First-principles data

elementary step C2H5* → C2H4* + H* at the Co/Si-terminated (100) surface of CoSi by rev-vdW-DF2 (remark: this method missed its lab check) → E_a from the adsorbed reactant 0.64 eV
dissociation of adsorbed Cu(CH3N(CH3)CH2C(CH3)O) into adsorbed Cu and adsorbed CH3N(CH3)CH2C(CH3)O on Al-terminated θ-CuAl2(001) by r2SCAN+rVV10//rev-vdW-DF2 (remark: the same calculation in rev-vdW-DF2 missed its lab check; the saddle has no imaginary mode on a rigid slab) → E_a from the adsorbed reactant 0.49 eV
the reaction HCOOH* → COOH* + H* on Mo(110) precovered with 8.9 Cl per nm², 1.12 nm² cell by optB88-vdW//rev-vdW-DF2 (remark: the same calculation in rev-vdW-DF2 missed its lab check on clean surfaces' barriers; the layer rearranges into a higher form than its reference, and a lower one may exist) → E_a from the adsorbed reactant 1.36 eV, reverse reaction barrier with respect to separately adsorbed products 1.01 eV, transition-state energy relative to the gas-phase reactant 1.04 eV
N(CH3)2 transfer from adsorbed Al(N(CH3)2)2Br to the Al-terminated Al3Ta(110) surface to leave adsorbed Al(N(CH3)2)Br by rev-vdW-DF2 (remark: this method missed its lab check) → E_a from the adsorbed reactant 0.96 eV, transition-state energy relative to the gas-phase reactant -2.19 eV
elementary step CH3CNCH2* → CH3CNCH* + H* on the Ni-terminated (100) surface of δ-Ni2Si (axes b < a < c) by r2SCAN+rVV10//rev-vdW-DF2 (remark: the same calculation in rev-vdW-DF2 missed its lab check) → E_a from the adsorbed reactant 0.89 eV
dissociation of adsorbed CH3C(CH)C(CH)CH3 into adsorbed CH3C(C)C(CH)CH3 and H on Ru(10-11) by r2SCAN+rVV10//rev-vdW-DF2 (remark: the same calculation in rev-vdW-DF2 missed its lab check) → E_a from the adsorbed reactant 0.30 eV
elementary step NH3* → NH2* + H* at the N/Ti-terminated (100) surface of TiN by optB88-vdW//rev-vdW-DF2 (remark: the same calculation in rev-vdW-DF2 missed its lab check) → E_a from the adsorbed reactant 1.08 eV, transition-state energy relative to the gas-phase reactant 0.19 eV
dissociation of adsorbed CH3NHCH into adsorbed CH3NHC and H on Cu(111) by optB88-vdW//rev-vdW-DF2 (remark: the same calculation in rev-vdW-DF2 missed its lab check) → E_a from the adsorbed reactant 0.83 eV
BO* dissociation to B* and O* on the Si-terminated (112) surface of tetragonal WSi2 by RPBE//rev-vdW-DF2 (remark: the surface itself rearranges; a lower path, on which other bonds change too, may exist; the barrier may be too low, as DFT didn't follow the whole path) → E_a from the adsorbed reactant 1.86 eV
reaction Ni(Cp)* → Ni* + (Cp)* on Al/Ni-terminated NiAl(110) precovered with 2.4 Ni(Cp) per nm², A = 1.64 nm² by rev-vdW-DF2 (remark: this method missed its lab check on clean surfaces' barriers; the barrier may be too high, as the path starts above the reactants' lowest state; the saddle has no imaginary mode on a rigid slab; a lower path may have been missed; DFT didn't follow the whole path) → E_a from the adsorbed reactant 1.45 eV, reverse reaction barrier with respect to separately adsorbed products 0.71 eV
the reaction SiHCH3* → CH3* + SiH* on Si-terminated C54-TiSi2(111) by r2SCAN+rVV10//rev-vdW-DF2 (remark: the same calculation in rev-vdW-DF2 missed its lab check) → E_a from the adsorbed reactant 1.50 eV
dissociation of adsorbed SiHCl2 into adsorbed SiHCl and Cl on W(110) by r2SCAN+rVV10//rev-vdW-DF2 (remark: the same calculation in rev-vdW-DF2 missed its lab check; the saddle is mainly another motion than the bond's breaking) → E_a from the adsorbed reactant 0.00 eV